Calculated properties

[r2SCAN+rVV10] Ba3SrPt2 [C2/m]: E_f = -0.66 eV/atom
[r2SCAN+rVV10] NaAgMgI4 [Imma]: E_f = -0.98 eV/atom
[r2SCAN] Nd3Rh4Ge13 [Pm-3n]: E_f = -0.52 eV/atom
[r2SCAN] Cr4Mn5 [I4/mmm]: E_f = 0.03 eV/atom
[r2SCAN+rVV10] C34H24N6O10Zn2 [P-1]: E_f = -0.30 eV/atom
[r2SCAN] Ca2RhSnGe [C2/m]: E_f = -0.75 eV/atom
[r2SCAN] Fe5RhPt4 [Pmmm]: E_f = -0.30 eV/atom
[r2SCAN] CaRuO3 [R-3c]: E_f = -2.05 eV/atom
[r2SCAN] Sc6C2AsS3 [C2/m]: E_f = -1.63 eV/atom
[r2SCAN+U] MgGaCrO4 [P4122]: E_f = -2.54 eV/atom
[r2SCAN+rVV10] YSbTe [I4/mmm]: E_f = -1.29 eV/atom
[r2SCAN+rVV10] C8H20I4N2O2Pb [C2/c]: E_f = -0.33 eV/atom
[r2SCAN] La8Pd5Pt [I-4]: E_f = -0.78 eV/atom
[r2SCAN+rVV10] Cs2Li2PaS4 [C2/m]: E_f = -1.72 eV/atom
[r2SCAN] CaPd4Ag2 [I4/mmm]: E_f = -0.29 eV/atom
[r2SCAN] La2YRh2 [P4/mbm]: E_f = -0.65 eV/atom
[r2SCAN] Au6ZnSn [C2/m]: E_f = -0.04 eV/atom
[r2SCAN+U] vanadium oxydifluoride [P1]: E_f = -2.85 eV/atom
[r2SCAN] Sc4RhPd2Ag [R-3m]: E_f = -0.78 eV/atom
[r2SCAN+U] Na3Cd2UO6 [C2/m]: E_f = -2.21 eV/atom
[r2SCAN] Y4Pd3Sn [Pmm2]: E_f = -0.87 eV/atom
[r2SCAN] RhPdIn2 [P4/mmm]: E_f = -0.53 eV/atom
[r2SCAN+rVV10] La4PdPtI2 [P2/m]: E_f = -1.20 eV/atom
[r2SCAN] Hf2Cu2Sn [Cmmm]: E_f = -0.26 eV/atom